First-principles data

Q: What does r2SCAN+rVV10 give for the reaction CCTBA → C12H9Co2O6* + H* (by C-H scission; CCTBA = dicobalt hexacarbonyl tert-butylacetylene) on clean ruthenium (0001) surface (in-plane cell area 1.01 nm²) (remark: not checked against measurements)?
A: The E(adsorbed products) − E(separated reactants) is -7.82 eV.